First-principles data

Al2GaN3 (space group Cm, No. 8), uniaxial strain ε = +3% along [100] by PET-MAD-S 1.6 (machine-learned potential) → strain energy 8.967 meV per atom, longitudinal stress in uniaxial tension (+) or compression (−) 8.796 GPa
CrMoC2 (space group P63/mmc, No. 194), (0001)-plane biaxial strain: -3% by GGA-PBEsol → unit-cell edge length a 2.710 angstrom, c-axis lattice parameter 11.04 angstrom, mass per unit volume 8.136 g/cc, mean NN distance 2.048 angstrom, smallest first-neighbour distance of chromium 2.009 angstrom, largest Cr–ligand distance in the first coordination shell 2.009 angstrom
cubic Laves phase Au2Na, (001)-plane biaxial strain: -0.5% by GGA-PBEsol (remark: without LO-TO splitting) → highest optical phonon frequency at Γ 224 cm⁻¹
GaTi2P3 (space group P-6m2, No. 187) by PET-OMat-S (machine-learned potential) → lowest optical phonon frequency at Γ (imaginary shown as negative) 102.5 cm⁻¹
BiNiRe (space group F-43m, No. 216) by RPBE → formation energy from the elements 1.10 eV/atom
MoW2Se9 (space group Cmmm) by PET-OMAD-S (machine-learned potential) (remark: without LO-TO splitting) → highest optical phonon frequency at Γ 263 cm⁻¹
ordered Ge0.75Si0.25 (space group P-4m2, No. 115), (100)-plane biaxial strain: -1% by GFN1-xTB (tight binding) → strain energy 2.057 meV per atom, half-trace of the in-plane stress tensor (compression negative) -1.383 GPa
InNiZr2Li (space group Cmmm, No. 65), (001)-plane biaxial strain: +0.5% by GGA-PBE → DOS within ~0.2 eV of EF 0.860 states/eV per atom, strain energy 0.190 meV per atom, half-trace of the in-plane stress tensor (compression negative) 0.389 GPa